First-principles data

compound & symmetry & functional & wavelength (dip in reflectance) [nm] & reflectance (dip in reflectance) [%] \\
\hline
rhombohedral Y₃ThRu₄ & R-3m, no. 166 & r²SCAN & 480 & 42 \\
orthorhombic BaSrRh₂In₄ & Amm2, no. 38 & r²SCAN & 450 & 44 \\
monoclinic Ba₂CuGa₂ & C2/m, no. 12 & r²SCAN & 570 & 45 \\
orthorhombic ScIrGa & Pnma, no. 62 & r²SCAN & 550 & 50 \\
Mg3Ag2Al & Fd-3m & r²SCAN & 460 & 73 \\
CoTaTe5 & Cmcm & r2SCAN+rVV10 & 510 & 39 \\
Ti2Pt2Au & P4/mbm & r²SCAN & 420 & 43 \\
orthorhombic Na₃PtSb₂ & Immm, no. 71 & r2SCAN+rVV10 & 420 & 36 \\
tetragonal AgSn₄ & P4/nbm, no. 125 & r²SCAN & 410 & 71 \\
Zr2CuAu & Pmma & r²SCAN & 700 & 50 \\
NiAs-type MnSb & P6₃/mmc, no. 194 & r²SCAN & 580 & 49 \\
tetragonal Ti₂Ir₂Sn & P4/mbm, no. 127 & r²SCAN & 650 & 54 \\
monoclinic ordered TiTe₁.₅Se₀.₅ & Pm, no. 6 & r2SCAN+rVV10 & 600 & 32 \\
Pt5Ga3 & Cmmm & r²SCAN & 620 & 49 \\
hexagonal YV₆Sn₂Ge₄ & P6/mmm, no. 191 & r²SCAN & 420 & 42 \\
tetragonal Ti₂IrPd & P4/mmm, no. 123 & r²SCAN & 560 & 49 \\
tetragonal BaAu₆Sb₂ & P4/mmm, no. 123 & r²SCAN & 670 & 51 \\
YIrBi & P-62m & r²SCAN & 550 & 40 \\
tetragonal Ti₅FeIr₄ & P4/mmm, no. 123 & r²SCAN & 440 & 52 \\
SrAuGa2Sn & Imm2 & r²SCAN & 520 & 53 \\
Sr2Au3 & R-3m & r²SCAN & 400 & 22 \\
monoclinic ScZr₂Ti₃N₆ & C2/m, no. 12 & r²SCAN & 410 & 13 \\
orthorhombic MgNiIn & Pnma, no. 62 & r²SCAN & 420 & 42 \\
YScPd4Al2 & P-6m2 & r²SCAN & 530 & 32 \\